Simulation summary

Task: estimate the GGA-PBEsol result for cubic SZn (+2% strain along [111], no Poisson relaxation).
Answer: strain energy 3.074 meV/atom and σ (uniaxial, tension positive) 2.794 GPa

Task: estimate the CHGNet 0.3.0 (machine-learned potential) result for OY (space group F-43m) (+2% biaxial strain parallel to (110)).
Answer: strain energy 2.792 meV/atom and mean in-plane stress σ∥ (positive = tensile) 1.228 GPa